First-principles data

PbRh<sub>8</sub>Ge<sub>5</sub>Si<sub>2</sub> in Pm, dopants far apart by HISS (remark: doubtful: it includes the strain energy of another functional's geometry) => E(pair) − E(isolated defects) 0.009 eV
AgLiC<sub>2</sub> in P-6m2, (11-20)-oriented surface, 5.6 Å thick layer by LDA (remark: doubtful: it includes the strain energy of another functional's geometry) => surface energy per unit area 0.35 J m-2
lanthanum stannate in #227, Sn-site Re, 1 in 8 by DD-r2SCANH (remark: doubtful: the result may have an error that comes from the set-up or the analysis) => max. atomic spin moment m<sub>s</sub> 1.873 Bohr magnetons
LaCr4Cu3O12 in Im-3, Cl substituting for O, 1 in 24 by r²SCAN (remark: doubtful) => unit-cell parameter a 7.383 Å, average bond length at the dopant site (3 nearest neighbors) 2.201 Å, lattice volume change on a per-atom basis 3.207 %
Hg<sub>4</sub>Cd<sub>2</sub>Se<sub>3</sub>S<sub>3</sub> in P1 by BLYP+D3 (remark: doubtful: it includes the strain energy of another functional's geometry) => ΔE<sub>f</sub> -0.55 eV atom⁻¹
Ga<sub>3</sub>Ni<sub>3</sub>CoHf in I2<sub>1</sub>2<sub>1</sub>2<sub>1</sub> by GGA-PBEsol => ΔE<sub>f</sub> -0.46 eV atom⁻¹
MoW<sub>2</sub>SnS<sub>8</sub> in Pmm2 by vdW-DF-cx => electronic density of states near the Fermi level (within about 0.4 eV) 0.216 states/eV per atom
LiZn2GaO4 in I-42m, Cu substituting for Zn, 1 in 8 by r²SCAN (remark: doubtful: the run may have ended in a false, metastable or unconverged electronic or spin state) => max. atomic spin moment m<sub>s</sub> 0.631 Bohr magnetons
η-Ta<sub>2</sub>N<sub>3</sub> by r2SCAN+SOC (remark: doubtful: it includes the strain energy of another functional's geometry) => ΔE<sub>f</sub> -1.23 eV atom⁻¹
NiY<sub>2</sub>Ge in P2<sub>1</sub>/m by r2SCAN+rVV10 => volume per atom 21.5 A^3/atom
K2LiScCl6 in I4/m by r2SCAN+rVV10 (remark: doubtful) => hole effective mass (harmonic mean over directions) 1.866 m_e
NiMo<sub>2</sub> in I4/mcm, (1 0 1)-oriented surface, 7.4 Å thick layer by GGA-PBEsol => electronic density of states near the Fermi level (within about 0.2 eV) 1.159 states/eV per atom
RuRhCoAl in P3m1, (11-20) surface, 6.8 Å film by HISS => electronic density of states near the Fermi level (within about 0.2 eV) 0.295 states/eV per atom, DOS spin polarization near E<sub>F</sub> 5.61 %, max. atomic spin moment m<sub>s</sub> 2.438 Bohr magnetons
Sr<sub>2</sub>AsI, (11-20) film, roughly 9 angstroms thick, using the ordered phase's crystallographic axes, outermost arsenic atoms replaced by antimony by GGA-PBEsol => ionization potential 3.76 eV
Cr3Si-type PtTi<sub>3</sub>, Mo substitutional on Pt (Mo<sub>Pt</sub>), 1/8 substitution by BEEF-vdW => electronic density of states near the Fermi level (within about 0.4 eV) 1.326 states/eV per atom
Al<sub>2</sub>Ga<sub>2</sub>InSb<sub>5</sub> in Cm by r²SCAN => unit-cell parameter a 14.61 Å, cell parameter along the b axis 4.407 Å, c lattice constant 10.79 Å
Nb<sub>2</sub>PdS<sub>2</sub>Se<sub>4</sub> in C2/m by r2SCAN-L => electronic density of states near the Fermi level (within about 0.2 eV) 0.165 states/eV per atom
Y<sub>8</sub>CP<sub>3</sub>S<sub>4</sub> in R-3m, Lu substitutional on Y (Lu<sub>Y</sub>) (next to 1 C, 2 P and 3 S), 1/16 substitution by GGA-PBEsol => substitutional energy 0.22 eV
Zr<sub>3</sub>SSe<sub>5</sub> in P3m1, Sn substitutional on Zr (Sn<sub>Zr</sub>) (site 1 of 3), 1/12 substitution by SevenNet-0+D3(BJ) (machine-learned potential) => substitutional energy 2.99 eV
PtCo<sub>3</sub> in I4/mmm, (1 0 0)-oriented surface, 7.2 Å thick layer by HSE06 => calculated energy gap 0.00 eV
InGaAl3P5 in R3m by GGA-PBEsol => volume per atom 21.3 A^3/atom
MoSi2-type Al<sub>2</sub>Os, (0 0 1)-oriented surface, 16.6 Å thick layer by mTASK => WF 2.62 eV
Pb3TeO4I2 in Amm2, (010) surface, 11.4 Å film by SCAN+rVV10 => ionization potential 6.61 eV
Sc6Te2Se in C2/m, (010) surface, 5.7 Å film by vdW-DF-cx => electronic density of states near the Fermi level (within about 0.2 eV) 1.171 states/eV per atom
GaPt<sub>2</sub>Si in P2<sub>1</sub>/m by r²SCAN => unit-cell parameter a 5.582 Å, cell parameter along the b axis 3.541 Å, c lattice constant 6.256 Å, density 13.11 g cm⁻³, average nearest-neighbor distance ⟨d<sub>NN</sub>⟩ 2.446 Å, β (conventional cell) 90.31 deg
Au<sub>3</sub>Sc in Pmmn, (0 0 1)-oriented surface, 10.0 Å thick layer by TM => calculated energy gap 0.00 eV
Fe<sub>8</sub>Mn<sub>3</sub>Si<sub>5</sub> in Pm-3m by GGA-PBEsol => incompressibility 264 GPa
In<sub>2</sub>PdRh in P4/mmm, neutral C at an interstitial site (C<sub>i</sub>), 32-atom supercell, referenced to the pure elements by GGA-PBEsol => defect formation enthalpy ΔH<sub>f</sub> 3.44 eV
In<sub>2</sub>NiCa in Cmcm, (0 0 1)-oriented surface, 11.3 Å thick layer by MACE-MPA-0 (machine-learned potential) => surface energy per unit area 0.93 J m-2
AmRbCO<sub>5</sub> in P6<sub>3</sub>/mmc, neutral missing O atom (v<sub>O</sub>) (3-fold site), 48-atom supercell by GGA-PBEsol => M<sub>tot</sub> per cell 24 Bohr magnetons, max. atomic spin moment m<sub>s</sub> 3.364 Bohr magnetons
BiSb5Se6Te3 in Cm, sheet, 1 layer by rVV10 => EA 4.98 eV
Sc<sub>3</sub>InO<sub>6</sub> in Cm by GGA-PBEsol => volume per atom 12.3 A^3/atom